Calculated properties

Crystal, Symmetry, System, Method, Calculated largest spacing between adjacent energy levels near the Fermi level [eV], Calculated HOMO-LUMO gap [eV]
ordered GaTe0.25Se0.75, P21/m, -, r2SCAN+D3(BJ), 1.220, 1.220
Zn6S3Se2Te, Cm, -, GAM, 1.276, 1.276
ZrSnS4, P21, -, GW (G0W0 from r2SCAN), 1.558, 1.558
Cd2HgZnS4, I-4, "neutral S self-interstitial, 32-atom cell", HSE06, 1.655, 1.655